## SnRb₃Br₆ (No. 148)
r2SCAN results
shear modulus of elasticity: 4 GPa
E-modulus: 11 GPa

## VS₂I₂(201) surface (No. 2)
r2SCAN+D4 results
E_surf: 0.18 J/m²

## Sc4Ir3Zn (I4/mmm), (213) surface
r2SCAN results
E_surf: 1.83 J/m²

## NiAs-type AlAs (P63/mmc), (10-10) surface
r2SCAN+rVV10 results
E_vac − E_F: 5.45 eV

## Mo₇IrSe₁₆ (No. 1)
HSE06 results
calculated band gap: 0.81 eV

## YAs₁₅O₂₄ (No. 6)
r2SCAN+rVV10 results
depth of the in-gap state of the self-trapped hole: 2.27 eV
STH binding energy: 1.00 eV

## Sb₈Te₉ (No. 166)
r2SCAN+rVV10 results
E_f: -0.12 eV/atom

## half-Heusler ZrIrAs (F-43m)
r2SCANh results
mean atomic volume: 19.0 A^3/atom